Computed values

Formula	Space group	Case	Functional	Remark	Surface energy relative to the bulk and H2 molecules [J/m²]
diamond-cubic Ge	Fd-3m	(110) surface, 10.1 Å film, hydrogen-capped	GGA-PBE	-	0.380
SnGe$_{2}$	No. 44	(010) surface, 12.8 Å slab, dangling bonds saturated with H	GGA-PBE	-	0.440
ordered Ge$_{0.75}$Si$_{0.25}$	No. 156	(11-20) surface, 10.0 Å slab, dangling bonds saturated with H	PET-OMAD-S (machine-learned potential)	-	0.273
SiGe	R3m	(11-20) surface, 9.9 Å film, hydrogen-capped	GGA-PBE	-	0.237
ordered Sn$_{0.25}$Si$_{0.25}$Ge$_{0.5}$	No. 160	(11-20) surface, 4.1 Å slab, dangling bonds saturated with H	GGA-PBE	doubtful: it includes the strain energy of another functional's geometry	0.150
2H-SiC	No. 186	(10-10) surface, 10.7 Å slab, dangling bonds saturated with H	GGA-PBE	doubtful: it includes the strain energy of another functional's geometry	-0.071
SnSi$_{2}$Ge$_{3}$	No. 119	(100) surface, 8.1 Å slab, dangling bonds saturated with H	GGA-PBEsol	-	0.289
Sn2GeSi	R3m	(11-20) surface, 8.5 Å film, hydrogen-capped	GGA-PBEsol	-	0.161
C	Fd-3m	(111) surface, 6.2 Å film, hydrogen-capped	PW91	-	-1.031
ordered Sn$_{0.5}$Ge$_{0.5}$	No. 216	(110) surface, 8.6 Å slab, dangling bonds saturated with H	GGA-PBEsol	-	0.435
GeSi$_{2}$	No. 156	(11-20) surface, 7.8 Å slab, dangling bonds saturated with H	PET-MAD-S 1.6 (machine-learned potential)	-	0.287
hexagonal diamond Sn	P63/mmc	(0001) surface, 3.9 Å film, hydrogen-capped	PET-OMAD-S (machine-learned potential)	-	0.389